- beta-Si3N4, P_{N} center, on the 6h site with 3 Si neighbours at a mean 1.74 Å, with the pure elements as reservoirs: DFT-HSE06 (remark: not checked against measurements) formation energy with Fermi level in mid gap 4.80 eV, most stable charge with Fermi level in mid gap 0.00 e, formation energy with Fermi level at valence band top (charge +1) 3.96 eV, formation energy with Fermi level at valence band top (charge 0) 4.80 eV, formation energy with Fermi level at valence band top (charge -2) 14.80 eV
- gas-phase electron-impact dissociative ionization CF3CH2CH3 + e⁻ → H⁺ + CF3CH2CH2 + 2e⁻, parent molecule: 1,1,1-trifluoropropane: B2GP-PLYP-D3(BJ)//ωB97X-D3(BJ) (remark: this method's mean absolute error is over its lab check's limit) thermochemical threshold energy at 0 K 17.84 eV